Calculated properties

Pt$_{7}$Nb [Fm-3m] by AM05 => density of states N(E) averaged over approximately E$_{F}$ ± 0.2 eV 0.949 states/eV per atom
Cu$_{3}$IrTa$_{4}$ [Pmmm], uniaxial strain ∥ [010]: +0.75% by HSE06 => density of states N(E) averaged over approximately E$_{F}$ ± 0.2 eV 0.621 states/eV per atom, E$_{strain}$ 0.190 meV atom⁻¹, uniaxial tensile stress (negative in compression) 0.668 GPa
V2MoNi [P4/mmm] by v2-sregTM => density of states N(E) averaged over approximately E$_{F}$ ± 0.2 eV 1.278 states/eV per atom, average Fermi velocity 2.352 10⁵ m/s
Pb$_{2}$Ag$_{2}$LaCa [P-3m1], using the CaLaCu$_{2}$Pb$_{2}$ cell parameters by HISS => density of states N(E) averaged over approximately E$_{F}$ ± 0.2 eV 0.314 states/eV per atom
W$_{2}$N$_{3}$Br$_{3}$ [Pm] by OFR2 => density of states N(E) averaged over approximately E$_{F}$ ± 0.2 eV 0.359 states/eV per atom
CsCl-type rhodium aluminide, -2% (110) biaxial strain by HSEsol => density of states N(E) averaged over approximately E$_{F}$ ± 0.2 eV 0.167 states/eV per atom, average Fermi velocity 8.282 10⁵ m/s
Ir3AgCu2Al2 [Pmmm] by r2SCAN => density of states N(E) averaged over approximately E$_{F}$ ± 0.2 eV 0.417 states/eV per atom, polycrystalline shear modulus in the Voigt-Reuss-Hill approximation 87.14 GPa, E$_{VRH}$ 230.4 GPa, Voigt-Reuss-Hill Poisson ratio ν$_{VRH}$ 0.322, isotropic aggregate V$_{P}$ 4.995 km/s, speed of sound (shear waves, polycrystal) 2.559 km/s
ZnCu$_{6}$Ni [P4/mmm] by BLYP => density of states N(E) averaged over approximately E$_{F}$ ± 0.2 eV 0.346 states/eV per atom
CaYSe2 [P63/mmc] by MS0 => density of states N(E) averaged over approximately E$_{F}$ ± 0.2 eV 0.381 states/eV per atom, E − E(R-3m) 52.36 meV atom⁻¹
In$_{2}$B$_{2}$PSb$_{3}$ [P-4m2] by PBEsol => density of states N(E) averaged over approximately E$_{F}$ ± 0.2 eV 0.105 states/eV per atom, polycrystalline shear modulus in the Voigt-Reuss-Hill approximation 30.41 GPa, E$_{VRH}$ 79.91 GPa, elastic constant C$_{11}$ 108.5 GPa, elastic constant C$_{12}$ 52.50 GPa, elastic constant C$_{13}$ 51.68 GPa
Ga$_{2}$InAu$_{2}$ [P6$_{3}$/mmc], uniaxial strain ∥ [0001]: +1% by optB86b-vdW => density of states N(E) averaged over approximately E$_{F}$ ± 0.2 eV 0.345 states/eV per atom, E$_{strain}$ 0.641 meV atom⁻¹, uniaxial tensile stress (negative in compression) 1.039 GPa
body-centered cubic metallic silver, under an applied pressure of 7.5 GPa by HSE06 => density of states N(E) averaged over approximately E$_{F}$ ± 0.2 eV 0.241 states/eV per atom, average Fermi velocity 16.02 10⁵ m/s
Rh$_{5}$Hf [Cmmm], +3% (100) biaxial strain by rev-vdW-DF2 => density of states N(E) averaged over approximately E$_{F}$ ± 0.2 eV 1.184 states/eV per atom
D022 Pt$_{3}$V by r2SCAN => density of states N(E) averaged over approximately E$_{F}$ ± 0.2 eV 0.757 states/eV per atom, average Fermi velocity 4.009 10⁵ m/s, spin polarization ratio near the Fermi energy 42.67 %, polycrystalline shear modulus in the Voigt-Reuss-Hill approximation 121.8 GPa, E$_{VRH}$ 315.2 GPa, elastic constant C$_{11}$ 364.2 GPa
SrNbF6 [Fm-3m], -2.4% uniaxial strain along [110] by PBEsol => density of states N(E) averaged over approximately E$_{F}$ ± 0.2 eV 1.734 states/eV per atom, E$_{strain}$ 1.137 meV atom⁻¹, uniaxial tensile stress (negative in compression) -0.491 GPa
Sn$_{2}$IrFeLa [I-4m2] by PBEsol (remark: not the ground state) => density of states N(E) averaged over approximately E$_{F}$ ± 0.2 eV 1.214 states/eV per atom, spin polarization ratio near the Fermi energy -32.50 %, largest local spin magnetic moment μ$_{spin}$ 2.027 μB